Task: estimate the HISS result for a vacant oxygen site near the boundary between the Al2O3 overlayer and indium-terminated InP(001) (0.7 Å into the amorphous Al2O3 from interface 2, the lower cation-terminated (001) face of InP against Al2O3, at a site bonded to 2 Al + 1 In) (remark: one site in one model; shallow levels aren't counted; a lower structure may be missing).
Answer: preferred charge state in the p-type limit (Fermi level at the InP VBM) 2 e and charge state with the lowest formation energy for EF at the CBM of InP 0.00 e